Calculated properties

bare m-WO3(001) surface, ordered monolayer of the amine C8H19N (R-NH2 → RNH2*, R = octyl), 3.69 molecules per nm², 2 per cell by rev-vdW-DF2 (remark: this kind of calculation missed its lab check; such changes were mostly too negative) -> vacuum level shift ΔE_vac on coating, excluding band bending -2.01 eV
unsupported 8-cation-layer (011) slab cleaved from ferroelectric o-Hf0.5Zr0.5O2 (Pca21), polar axis c, Hf and Zr in alternate planes, with 2 H2O taken up on each face per 37 Å² cell by r2SCAN+rVV10 (remark: not checked against measurements; it may have no barrier to the lower form; only metastable) -> mean Bader charge of the cations in cation layer 1 from the face the polarization points toward 2.64 e, mean Bader charge of the cations in cation layer 2 from the face the polarization points toward 2.68 e, mean Bader charge of the cations in cation layer 3 from the face the polarization points toward 2.66 e, mean Bader charge of the cations in cation layer 4 from the face the polarization points toward 2.67 e, mean Bader charge of the cations in cation layer 5 from the face the polarization points toward 2.67 e, mean Bader charge of the cations in cation layer 6 from the face the polarization points toward 2.67 e
c-silicon, S–Ga complex (S_Si–Ga_Si), charge +1, atom: Si with 3 Si at 2.35 to 2.37 Å and 1 S at 2.36 Å, 2.4 Å from the defect by HSE06 ΔSCF on r2SCAN geometries (remark: such values missed their lab check; one k-point can split like atoms by about 0.3 eV; the frozen core may make Si's shifts 10 to 20% too large) -> Si 2p XPS chemical shift relative to the defect-free host 1.37 eV
the reaction W(OH)Cl4* + H* → WCl4* + H2O* on Si-terminated tetragonal WSi2(112) by r2SCAN+rVV10//rev-vdW-DF2 (remark: the same calculation in rev-vdW-DF2 missed its lab check; the surface itself rearranges; a lower path, on which other bonds change too, may exist; a much lower path may exist; only an estimate, as no saddle converged; a reactant or product has no intact minimum; further bonds break past the saddle) -> activation energy relative to the separately adsorbed reactants 3.10 eV
(-111)-oriented monoclinic HfO2 after surface hydroxylation (2.3 × 10¹⁴ terminal and 2.3 × 10¹⁴ bridging OH groups/cm²), C atom (in C6H17HfN2O; bonded to 3 H and N; one of 2 alike) of the adsorbed product of the step O-Hf(NEtMe)3* + H2O → O-Hf(NEtMe)2(OH)* + HNEtMe (earlier: Hf(NEtMe)4 binds at O-H and loses NEtMe as HNEtMe), coverage 0.76 per nm² by HSE06 ΔSCF on r2SCAN+rVV10 geometries (remark: its lab check passed, but had no case like this; the product may have lower forms) -> C 1s XPS binding energy referred to the vacuum level of the surface before adsorption and calibrated to a single measured peak 290.79 eV
gas-phase reaction AlBr3(NH3) → AlBr3 + NH3 by r2SCAN-D4//PBE0-D3(BJ) (remark: this method missed its lab check) -> DH_298 (bond dissociation enthalpy) 151.4 kJ/mol
amorphous Al2O3 with 7.2×10¹⁴ OH/cm², reaction OH* + Hacac → acac* + H2O (Hacac = acetylacetone (enol)), 1.11 nm² cell by r2SCAN+rVV10 (remark: not checked against measurements; one patch of a glass that a learned potential made; the slab has a lower form) -> reaction energy from the separated reactants to the separated products, with the surface annealed -0.44 eV
MoSi2 (I4/mmm), C11b structure, in shear on (011) along [100], other stresses relaxed by r2SCAN -> minimum eigenvalue of the acoustic tensor at 10.5% shear strain 123.6 GPa, minimum eigenvalue of the acoustic tensor at 14% shear strain 105.0 GPa
second transition state in the aqueous cleavage of the B-O bond of B(OH)2-OSi(OH)3 (a cluster model of borosilicate glass) by water (helped by ethylenediamine), 3 further explicit waters, etchant at 1 mol/L, associative path; at this point: 2 H transfers by ωB97M-V/SMD//B3LYP-D4 -> Wiberg bond order between the central B and the leaving O 0.80, IAO partial charge of the central B 0.89 e, partial charge on the leaving oxygen from intrinsic atomic orbital analysis -0.91 e
amorphous InGaZnO_x (In/Ga/Zn molar ratio 1/2/1), O atom (bonded to 1 In and 3 Zn at 1.90 to 2.23 Å), defect-free, quenched sample 1 by HSE06 on r2SCAN geometries (remark: such values missed their lab check; a learned potential made the glass) -> NQCC C_Q for ¹⁷O 1.42 MHz
gas-phase reaction Hf(iPr)(OMe)3 → Hf(OMe)3 + iPr by ωB97M(2)//PBE0-D3(BJ) (remark: not checked against measurements) -> DH_298 (bond dissociation enthalpy) 284.3 kJ/mol
dissociative attachment process e + MoF2 → F + MoF⁻ in the gas phase by CCSD(T)//ωB97X-D3(BJ) (remark: not checked against measurements; a ground state's spin is unsure) -> thermochemical reaction threshold ΔE(0 K) 4.31 eV
magnesium-doped ZrO2 in the polar Pca2_1 phase, Mg on 3.12% of cation sites with compensating V_O on 1.56% of O sites, (001) film at +3% biaxial strain, one quasi-random Zr31MgO63 cell, uniform polarization reversal with oxygen crossing the cation planes, through Pbcm by r2SCAN+rVV10 -> volume per cation at the transition state 34.16 Å³, calculated band gap (at the transition state) 3.34 eV
a-In-Zn-O (cation ratio In:Zn = 1:2), Zn atom (bonded to 4 O at 1.95 to 1.99 Å), defect-free, quenched sample 2 by r2SCAN with semicore states (remark: such values missed their lab check; a learned potential made the glass) -> ⁶⁷Zn quadrupole coupling constant (C_Q) 9.9 MHz
wurtzite aluminum nitride, Ge replacing Al (Ge_Al), charge +1, no free-carrier scattering, 1e20 defects/cm³, averaged over directions by HSE06 (partly with r2SCAN force constants) + T-matrix and Boltzmann transport (remark: the same calculation in r2SCAN missed its lab check on dopants that give free carriers; the defect's scattering is probably a little low) -> drop in κ_lat at room temperature 44 %, increase in inverse thermal conductivity at room temperature 2.3 m K/kW
adsorbate-free Cu(111) surface, ordered monolayer of the alkyne C6H10 (R-C≡CH → RCC* + ½ H2, R = butyl), 4.55 molecules per nm², 1 per cell by optB88-vdW on rev-vdW-DF2 geometries (remark: not checked against measurements) -> grafting energy per molecule from the vapour onto the ungrafted surface (favourable when negative) -1.02 eV
surface decomposition of CH3C(CH3)NH* to CH3C(CH3)N* + H* on the Si termination of TaSi2(10-12) by harmonic transition-state theory on r2SCAN+rVV10//rev-vdW-DF2 (remark: the same calculation in rev-vdW-DF2 missed its lab check on barriers; the surface itself rearranges) -> decadic logarithm of the forward rate coefficient in s⁻¹ at 200 °C 4.5, decadic logarithm of the forward rate coefficient in s⁻¹ at 300 °C 6.1, decadic logarithm of the forward rate coefficient in s⁻¹ at 400 °C 7.2, log₁₀(k_−1/s⁻¹), reverse step, per site with θ = 1 for each reacting adsorbate, T = 300 °C -0.1, log10 γ at 300 °C, γ = reaction probability per gas-surface collision 0.0
ordered Mg0.5Cd0.5Ag (Fm-3m), averaged over orientations, single crystal with fully diffuse surfaces by RPBE + a Boltzmann size-effect model (remark: not checked against measurements; its bulk resistivity comes from a calculation that missed its lab check) -> resistivity of a 5 nm wide square wire at 295 K 24.2 micro-ohm cm, resistivity of a 10 nm wide square wire at 295 K 14.7 micro-ohm cm, resistivity of a 20 nm wide square wire at 295 K 9.91 micro-ohm cm, resistivity of a 50 nm wide square wire at 295 K 7.03 micro-ohm cm
gaseous HfCl2(OEt), name: dichloro(ethoxo)hafnium by r2SCAN-D4//ωB97X-D3(BJ) (remark: not checked against measurements) -> first vertical ionization energy 7.39 eV, adiabatic IP 7.04 eV, vertical first electron affinity 0.72 eV, electron affinity E(optimized neutral) − E(optimized anion) 0.74 eV, vertical detachment energy of the anion 0.85 eV
gas-phase reaction SiCpMe3 → SiMe3 + Cp by PBE0-D3(BJ) -> shortest Si-C distance to the leaving group in the reactant geometry 1.923 Å, d_max(Si-C) to the leaving ligand in the reactant 3.583 Å, total Wiberg-Mayer bond index to the leaving ligand 0.86, relaxed force constant of the dissociating bond 218 N/m, Q_Bader(L), L = leaving ligand, reactant geometry -0.71 e, bond snapping energy (electronic, unrelaxed fragments) 376 kJ/mol
oxygen interstitial close to the amorphous HfO2/amorphous InGaZn4O7 interface, 1.2 Å into the amorphous HfO2 from interface 1, bonded to 2 O at charge +2, bonded to 2 Hf + 1 Zn at charge -2 by TASK (remark: one site in one model; a metastable level in HSE06; the glass itself may hold the carrier; the defect moves or rebonds away from this site; the same calculation in HSE06 missed its lab check) -> Fermi level above the amorphous InGaZn4O7 VBM at which charge states 0 and -1 have equal formation energy 0.93 eV
Ge(100)-(2×1), with one H on each dimer atom, band of the N-C stretch of CH3 bonded to N (mixed with the C-C stretch of CH3 bonded to C; skeletal bend at Hf bonded to Ge and three N; the lower in wavenumber of 2 such; 3 modes per cell) at the reacting site after the step Ge-H* + Hf(NEtMe)4 → Ge-Hf(NEtMe)3* + HNEtMe, 1.3 nm² cell by PBEsol (remark: not checked against measurements; the product may have lower forms) -> IR intensity per cell with the field normal to the surface 15 km/mol
gas-phase dissociative electron attachment e⁻ + MgCp(SMe) → Mg(SMe)⁻ + Cp by ωB97M-V//ωB97X-D3(BJ) (remark: not checked against measurements) -> thermochemical reaction threshold ΔE(0 K) 2.18 eV
otherwise H-covered Si(001)-2×1, reaction SiH3Cl(g) → SiH2Cl* + H* (dissociative adsorption; SiH2Cl goes to the Ge atom and H to the Si atom) at the two atoms of one dimer (bare Si and bare Ge), 2.36 nm² cell by r2SCAN+rVV10 -> TS distance between the Si and Ge atoms that become bonded 2.65 Å, TS distance between the H and Si atoms that become bonded 1.58 Å, R(Si-H) in the transition-state geometry, bond broken 1.76 Å, minimum possible magnitude of the imaginary frequency at the saddle point 104 cm⁻¹
the transition state of the gas-phase reaction Al(CH3)3 + Si(OCH3)(OSiH3)3 → Al(OSi(OSiH3)3)(CH3)2 + C2H6, singlet path; second reactant: a molecular model of a methoxy group; surface modeled: silica by ωB97X-D3(BJ) -> magnitude of the imaginary vibrational frequency 682 cm⁻¹, r(Al–C) for the extra bond linking the two reactants 2.74 Å, Mayer bond order for the additional inter-reactant Al-C bond 0.15, sum of Hirshfeld charges on the atoms of the first reactant -0.11 e
gaseous RhCp(CO)(SMe2), name: carbonyl(cyclopentadienyl)(dimethyl sulfide)rhodium by ωB97X-D3(BJ) -> shortest central atom–ligand distance d(Rh–C) 1.826 Å, longest center-to-ligand Rh–C distance 2.293 Å, Rh–S interatomic distance 2.273 Å, carbon–rhodium–cyclopentadienyl angle 139 deg, θ_C-Rh-S 92 deg, Cp(centroid)–Rh–S 129 deg
the gas-phase dissociative ionization e⁻ + pyrimidine → C4H3N2 (SMILES [c]1cncnc1) + H⁺ + 2 e⁻ by CCSD(T)//ωB97X-D3(BJ) -> thermochemical reaction threshold ΔE(0 K) 18.47 eV
cyclo[CH2CH2CH2CHCH]/Mo3Si(110) adsorption system (Si-terminated surface) by r2SCAN+rVV10//rev-vdW-DF2 (remark: the same calculation in rev-vdW-DF2 missed its lab check) -> adsorption energy E_ads (negative = bound) -0.91 eV, formation energy ΔEf with respect to gaseous CH4 and H2 4.51 eV
polar orthorhombic ZrO2 (Pca2_1) (111) surface, polar axis c, bare, lowest termination found, mean of both sides, with O²⁻ added on the polarization's positive face and O²⁻ taken off on its negative one by r2SCAN+rVV10 (remark: not checked against measurements) -> surface energy 1.51 J/m²
gas-phase reaction GeH3(NH2) → GeH3 + NH2 by r2SCAN-D4//PBE0-D3(BJ) (remark: not checked against measurements) -> DH_298 (bond dissociation enthalpy) 327.1 kJ/mol
scandium trialuminide (Pm-3m), Re replacing Al (Re_Al) by RPBE + defect scattering theory (remark: not checked against measurements) -> residual resistivity per atomic percent in the dilute limit 30.9 μΩ cm per at.%
CH3CO* on Zn-precovered Ir(111), 15.5 Zn nm⁻², 1.03 nm² cell by rev-vdW-DF2 -> smallest bond length between C of the adsorbate and Zn of the surface 2.04 Å, smallest bond length between O of the adsorbate and Zn of the surface 2.13 Å, intramolecular C–H bond length of the adsorbed species 1.10 Å, C–C bond distance in the adsorbate 1.50 Å, intramolecular C–O bond length of the adsorbed species 1.25 Å